DFT results

HSE06 predicts that interstitial B in monoclinic HfO2 in P21/c (charge -2, spin 1/2, about C1 symmetry, nucleus: Hf with 7 O at 2.02 to 2.40 Å and 1 B at 2.66 Å, 2.66 Å from the atom with the most spin) (remark: hardly checked against measurements for such a metal; this charge is never the stable one; the orbital term is left out, and may be large; the isotropic part lacks core polarization) has an isotropic ¹⁷⁷Hf hyperfine coupling a of 30.6 MHz and an axial ¹⁷⁷Hf hyperfine coupling b (A∥ = a + 2b) of 2.06 MHz.
PBEsol on HSE06 geometries predicts that the point defect Cu(Hf) in Hf1 O4 Zr1 in Pc (polar orthorhombic phase, Hf and Zr in alternate (001) planes, charge -2, spin 1/2, about C1 symmetry, nucleus: Hf with 7 O at 2.04 to 2.30 Å, 3.65 Å from the atom with the most spin) (remark: hardly checked against measurements for such a metal; the isotropic part lacks core polarization) has an isotropic ¹⁷⁷Hf hyperfine coupling a of 4.50 MHz and an axial ¹⁷⁷Hf hyperfine coupling b (A∥ = a + 2b) of 0.88 MHz.
HSE06 gives the point defect V(Hf) in Hf1 O4 Si1 in I4_1/amd (charge -1, spin 1/2, about C1 symmetry, nucleus: Hf with 8 O at 2.10 to 2.26 Å, 4.55 Å from the atom with the most spin) (remark: this charge is never the stable one; the isotropic part lacks core polarization) an isotropic ¹⁷⁷Hf hyperfine coupling a of -1.19 MHz and an axial ¹⁷⁷Hf hyperfine coupling b (A∥ = a + 2b) of 0.06 MHz.